Calculated properties

Formula	System	Theory	Remark	Transition level below conduction band (0/-1) [eV]	Transition level below conduction band (-1/-2) [eV]	Transition level above valence band (0/-1) [eV]	Transition level above valence band (-1/-2) [eV]
interstitial O in amorphous InGaZnO4 of low density (5.53 g/cm³)	at a site where it rests at charge 0 as a peroxide ion, with O bonded to In at 2.29 Å, In at 2.29 Å, and O bonded to In at 2.12 Å, In at 2.22 Å, In at 2.31 Å	hybrid DFT (HSE06)	a learned potential made the glass; not checked against measurements, and a related check on crystals missed; a single hole may be bound too weakly; one site in one model	1.02	1.42	1.35	0.96